First-principles data

Task: estimate the DFT (PBE) result for the (100) surface of TiNb [Cmmm] (4.9 Å film).
Answer: work function 3.52 eV

Task: estimate the MACE-MPA-0 (machine-learned potential) result for a $\mathrm{V_{O}}^{0}$ center in calcite-type gallium orthoborate (40-atom supercell, elemental reference states).
Answer: formation energy 6.24 eV

Task: estimate the LDA+U result for SnTiZr$_2$O$_8$ [I$\bar{4}$m2] (remark: doubtful).
Answer: reciprocal of the direction-averaged inverse hole effective mass 3.284 m_e

As measured, Ta2O5 (phase not stated) has an electron affinity of 3.3 eV.
Q: What does DFT (PBE) give for the (010) surface of ditantalum pentoxide (Ta$_2$O$_5$) [Cmmm] (slab thickness = 13.1 Å)?
A: The electron affinity (EA) is 4.67 eV.

Task: estimate the vdW-DF result for ordered Mn$_2$RuSi$_{0.75}$Ge$_{0.25}$ [P$\bar{4}$3m] (remark: doubtful: it includes the strain energy of another functional's geometry).
Answer: E$_{form}$ -0.19 eV per atom

Task: estimate the DFT (PBEsol) result for a $\mathrm{Li_{i}}^{0}$ center in hercynite (ferrous aluminate) (28-atom supercell, elemental reference states).
Answer: formation energy 1.04 eV

Task: estimate the DFT (PBEsol) result for an Au$_2$La(10$\bar{1}$1) slab [P6/mmm] (slab thickness = 8.1 Å).
Answer: surface formation energy 0.84 J/m2

Q: What does hybrid DFT (HSE06) give for a $\mathrm{As_{O}}$ center (next to 1 S) in a sheet of ZrHfSeS$_3$O$_2$ (25% As-doped, at an in-plane biaxial strain of -2%)?
A: The calculated maximum gap around the Fermi energy is 1.419 eV and the calculated energy gap between occupied and unoccupied states is 0.000 eV.